Calculated properties

formula & space group & method & calculated band gap [eV] \\
\hline
Ru$_2$CuAl & P4/mmm & HSEsol & 0.00 \\